First-principles data

monoclinic Sc8LiK7Cl16F16 (C2, No. 5); DFT-r2SCAN; shear modulus G: 18 GPa; elastic modulus: 43 GPa
cubic IrPS (P213, No. 198); DFT-r2SCAN; shear modulus G: 139 GPa; elastic modulus: 341 GPa
tetragonal BPSe4 (I-4, No. 82); r2SCAN+rVV10; shear modulus G: 24 GPa; elastic modulus: 59 GPa
rhombohedral Mg2CuO2F (R-3m, No. 166); DFT-r2SCAN; shear modulus G: 28.2 GPa; elastic modulus: 77.3 GPa
orthorhombic LaSi2P2N7 (Pmn21, No. 31); DFT-r2SCAN; shear modulus G: 82 GPa; elastic modulus: 193 GPa
bowieite (rhodium sesquisulfide); DFT-r2SCAN; shear modulus G: 87 GPa; elastic modulus: 222 GPa
rhombohedral DyLiSe2 (R-3m, No. 166); DFT-r2SCAN; shear modulus G: 27 GPa; elastic modulus: 68 GPa
ScF3 (Pm-3m); DFT-r2SCAN; shear modulus G: 44 GPa; elastic modulus: 115 GPa